Calculated properties

Within r²SCAN with HSE06 band edges, Cl on O's site in calcite-type ScBO3 in R-3c (remark: further charges may be stable) is found to have a zero-phonon transition energy for hole capture by the q = 0 defect of 5.42 eV, a lattice relaxation energy for hole capture by the 0 charge state of 0.94 eV, an average phonon energy ⟨ħω⟩ for hole trapping at a defect of charge 0 of 85 meV, a lower limit of the Huang-Rhys parameter for hole capture at q = 0 of 11.1, a classical activation barrier to radiationless hole capture at a centre of charge 0 of 5.35 eV and a luminescence band maximum for radiative capture of a hole by the defect with charge 0 of 4.48 eV.